First-principles data

(101) surface of α-cristobalite SiO$_2$ with 4.9 Q³ silanols/nm², band of the scissor of CH2 bonded to C and O (2 modes per cell) at the reacting site after the step O-HfCl3* + glycol → O-HfCl2(OCH2CH2OH)* + HCl (earlier: HfCl4 binds at O-H and loses Cl as HCl), in-plane cell area of 1.6 nm² by rev-vdW-DF2 (remark: such values missed their lab check in r2SCAN+rVV10; the product may have lower forms) -> harmonic wavenumber (intensity-weighted mean) 1443 cm-1